The band of the bend of CH bonded to two C and Ru (mixed with the C-C stretch of CH bonded to two C and Ru; skeletal bend at CH bonded to two C and Ru; the highest in wavenumber of 6 such; 2 modes per cell) at the reacting site after the step Si-H* + RuCp2 → Si-Ru(C5H5)* + CpH on Si(100)-(2×1):H with one H bonded to each Si of every dimer (1.2 nm² supercell) was studied in rev-vdW-DF2 (remark: not checked against measurements; the product may have lower forms), where its IR band intensity per simulation cell (electric field along the surface normal) equals 0.2 km/mol.